{"compound": "tetragonal zircon BiVO4", "system": "-1.2% axial strain in the [110] direction", "method": "GGA-PBE", "average Poisson strain [%]": 0.502}